formula & symmetry & case & theory & magnetic moment per atom [μB/atom] \\
\hline
FeRhCu2 & I-4m2 & - & r2SCAN & 0.99 \\
Ce-Cd compound CeCd$_{3}$ & I4/mmm, No. 139 & - & SCAN+rVV10 & 0.28 \\
Ba$_{2}$LaRuS$_{3}$O$_{3}$ & Fmm2, No. 42 & - & r2SCAN+D3(BJ)-ATM & 0.30 \\
RuRhCoAl & P3m1 & (11-20) surface, 6.8 Å film & LDA & 0.56 \\